Calculated properties

Ba3Cu(PF6)8 (Amm2), (100) surface
functional: r2SCAN+rVV10
specific surface energy: 0.16 J/m^2

NiRhP6 (C2/m), (010) surface
functional: r²SCAN
specific surface energy: 0.99 J/m^2

tetragonal YZrCN (110) surface (P4/mmm)
functional: r²SCAN
specific surface energy: 1.32 J/m^2

tetragonal spinel cupric chromite (001) surface
functional: r2SCAN+U
specific surface energy: 1.32 J/m^2

PtTlBi (F-43m), (331) surface
functional: r2SCAN+rVV10
specific surface energy: 0.67 J/m^2

Li2Mg2Hg3Al2S9 (P1), (312) surface
functional: r2SCAN+rVV10
specific surface energy: 0.63 J/m^2

monoclinic thallous tungstate (Tl2WO4) (C2), (001) surface plane
functional: r2SCAN+rVV10
specific surface energy: 0.24 J/m^2

trigonal Hf2ZrOs3Ir3Al3 (0001) surface (P3m1)
functional: r²SCAN
remark: may be polar
specific surface energy: 2.95 J/m^2

TlGe52Bi (R3m), (10-11) surface
functional: r²SCAN
specific surface energy: 1.02 J/m^2

monoclinic Cs2NH2 (112) surface (C2)
functional: r2SCAN+rVV10
specific surface energy: 0.10 J/m^2

monoclinic GaAl2P3 (101) surface (Cc)
functional: r²SCAN
specific surface energy: 1.00 J/m^2

xenotime YPO4 (I41/amd), (100) surface
functional: r²SCAN
specific surface energy: 0.76 J/m^2